Computed values

| formula | case | functional | remark | result |
|---|---|---|---|---|
| nitrided SiO2 on Si(001) | N dangling bond (backed by two Si) with S in place of the N (charge 0; 2.1 Å into the amorphous SiO2 from the interface; nearest its centre are S at 0.0 Å, Si at 2.1 Å and Si at 2.1 Å) in a stack | PBEsol on HSE06 geometries | atoms' shifts narrowly missed their lab check; one small model of the interface | defect-induced Si 2p BE shift without final-state effects (mean of 2 atoms 2.1 Å from the defect center) 0.30 eV; defect-induced initial-state O 1s binding-energy shift for one atom 2.9 Å from the defect center (lower-valued of 2 site types at that distance) -0.01 eV; defect-induced chemical shift of the oxygen 1s binding energy (initial state, one atom, higher-valued of 2 environments at 2.9 Å from the defect centre) 0.14 eV; change in O 1s binding energy on introducing the defect (initial-state model, single-atom value, 3rd highest among 3 kinds of site 3.0 Å from the defect centre) -0.18 eV; defect-induced ΔE_B(O 1s) (initial state, one atom 3.0 Å from the defect center, 2nd highest of 3 distinct values there) 0.07 eV; defect-induced chemical shift of the oxygen 1s binding energy (initial state, one atom, highest value among 3 environments at 3.0 Å from the defect centre) 0.16 eV |
| Al-doped HfO2/SiO2 on Si(001) | Si dangling bond (backed by three Si) (charge +1; 1.0 Å into the Si from the Si/SiO2 interface at the channel's lower face; nearest its centre are Si at 0.0 Å, Si at 2.3 Å and Si at 2.3 Å) in a stack | PBEsol on HSE06 geometries | atoms' shifts narrowly missed their lab check; one small model of the interface | defect-induced initial-state Si 2p core-level shift for one atom 0.0 Å from the defect center 1.23 eV; defect-induced initial-state Si 2p binding-energy shift for one atom 2.3 Å from the defect center (lower-valued of 2 site types at that distance) 0.40 eV; defect-induced chemical shift of the silicon 2p binding energy (initial state, one atom, higher-valued of 2 environments at 2.3 Å from the defect centre) 0.50 eV; defect-induced initial-state Si 2p core-level shift for one atom 2.4 Å from the defect center 0.39 eV; defect-induced initial-state Si 2p core-level shift for one atom 3.0 Å from the defect center 0.46 eV; defect-induced initial-state Si 2p core-level shift for one atom 3.2 Å from the defect center 0.32 eV |
| SiO2/4H-SiC stack with (0001) and (000-1) interfaces | C vacancy with 3 N in place of 3 Si beside it (charge +2; spin moment 1 μB; 3.7 Å into the 4H-SiC from the interface at the Si face (0001) of 4H-SiC; nearest its centre are C at 1.7 Å, Si at 2.1 Å and N at 2.4 Å) in a stack | PBEsol on HSE06 geometries | atoms' shifts narrowly missed their lab check; one small model of the interface; includes a wider rearrangement of the stack; atoms move off their sites | defect-induced initial-state Si 2p core-level shift for one atom 4.3 Å from the defect center 0.87 eV; defect-induced Si 2p BE shift without final-state effects (mean of 2 atoms 4.8 Å from the defect center) 0.53 eV; defect-induced initial-state Si 2p core-level shift for one atom 4.9 Å from the defect center 0.80 eV; defect-induced initial-state C 1s core-level shift for one atom 5.0 Å from the defect center 0.58 eV; defect-induced initial-state Si 2p core-level shift for one atom 5.1 Å from the defect center 0.37 eV; defect-induced initial-state C 1s core-level shift for one atom 5.2 Å from the defect center 0.55 eV |